Calculated properties

r2SCAN+U gives Mn₂Ga₃CrO₈ (space group R-3m, No. 166) (remark: with a line 97% as strong at 449 cm⁻¹) a strongest IR peak wavenumber of 371 cm-1.

r2SCAN+U gives Cu2FeAlO4 (space group P-3m1) (remark: with a line 95% as strong at 359 cm⁻¹) a strongest IR peak wavenumber of 450 cm-1.

r2SCAN+rVV10 gives CsZnScS₃ (space group Pnma, No. 62) (remark: with a line 92% as strong at 233 cm⁻¹) a strongest IR peak wavenumber of 201 cm-1.

r2SCAN+U predicts that CaCu₂O₂ (space group I4₁/amd, No. 141) (remark: with a line 96% as strong at 604 cm⁻¹) has a strongest IR peak wavenumber of 130 cm-1.